According to GGA-PBE, a (111)-oriented film of Ir2P (thickness ~10 Å, Ru replacing the outermost Ir atoms) has a vacuum work function of 4.59 eV.
According to r2SCAN+D3(BJ), a sheet of TiVTe4 (P2/m) (2 layers) (remark: doubtful) has a vacuum work function of 5.12 eV.
At the GGA-PBE level, a (111) film of AuIn2 (about 11 Å thick, with Si for the outermost In) shows a vacuum work function of 4.72 eV.
According to GGA-PBEsol, the (11-20) face of rhombohedral NbTaCN (R3m, no. 160) (t_film = 6.3 Å) has a vacuum work function of 3.95 eV.
At the r²SCAN level, a bromine-on-sulfur substitution (Br_S) (3-fold site) in a sheet of Bi2S3 (1/18 substitution) (remark: doubtful) shows a vacuum work function of 4.15 eV.
At the optB88-vdW level, a 2D sheet of trigonal ScGe2SbS5 (P3m1, no. 156) (2-layer) (remark: doubtful) shows a vacuum work function of 6.51 eV.
According to r2SCAN+rVV10, a lead-on-aluminum substitution (Pb_Al) (next to 1 Ga and 3 Se) in a sheet of GaInAl2TeSe3 (1/8 substitution) (remark: doubtful) has a vacuum work function of 4.99 eV.
At the vdW-DF-C09 level, the (100) surface of MgMnGe (P4/nmm) (5.8 Å film) shows a vacuum work function of 3.93 eV.
According to GGA-PBE, the (11-20) face of trigonal Si2CGe (P3m1, no. 156) (t_film = 5.3 Å) has a vacuum work function of 5.11 eV.
According to r2SCAN+rVV10, the (010) face of orthorhombic ordered WSi1.5Ge0.5 (Amm2, no. 38) (t_film = 9.1 Å) has a vacuum work function of 4.44 eV.
According to GGA-PBE, the (010) face of monoclinic NiPtGeSi (P21/m, no. 11) (t_film = 3.6 Å) has a vacuum work function of 4.52 eV.
At the r2SCAN+SOC level, the (100) face of tetragonal SnNa3 (I4/mmm, no. 139) (t_film = 7.2 Å) shows a vacuum work function of 2.49 eV.
According to r²SCAN, the (001) face of monoclinic ordered W0.6Mo0.4 (C2/m, no. 12) (t_film = 5.0 Å) has a vacuum work function of 3.80 eV.
At the BLYP level, the (10-10) face of trigonal Ti2HfN3 (P-3m1, no. 164) (t_film = 10.6 Å) shows a vacuum work function of 3.34 eV.
At the RPBE level, the (001) face of orthorhombic Co2C (Pnnm, no. 58) (t_film = 4.2 Å) shows a vacuum work function of 4.33 eV.
At the GGA-PBEsol level, the (110) surface of Ti2RuCu (P4/mmm) (8.6 Å film) shows a vacuum work function of 4.37 eV.
At the WC level, an arsenic-on-tellurium substitution (As_Te) in a sheet of MoTe2 (4.17% As doping) (remark: doubtful) shows a vacuum work function of 5.01 eV.
According to GGA-PBE, a sheet of HgSiCSe (under +1.5% of biaxial strain in its plane) (remark: doubtful) has a vacuum work function of 4.17 eV.
At the GGA-PBE level, the (100) face of monoclinic CuAl (C2/m, no. 12) (t_film = 17.3 Å) shows a vacuum work function of 4.43 eV.
At the DFT-LDA level, a 2D sheet of monoclinic Hf2SSe2Te (Pm, no. 6) (1-layer) shows a vacuum work function of 5.09 eV.
At the r²SCAN level, the (001) face of epsilon-FeSi-type NiSi (t_film = 8.9 Å) shows a vacuum work function of 4.81 eV. As measured, NiSi (Pnma) has a work function of 4.82 eV.
According to vdW-DF, the (100) face of tetragonal Al5N3As2 (I-4m2, no. 119) (t_film = 5.3 Å) has a vacuum work function of 4.09 eV.
At the GGA-PBE level, the (100) face of monoclinic InAg (C2/m, no. 12) (t_film = 4.9 Å) shows a vacuum work function of 4.07 eV.
According to PW91, the (001) face of MoSi2-type AlAu2 (t_film = 4.4 Å) has a vacuum work function of 4.34 eV.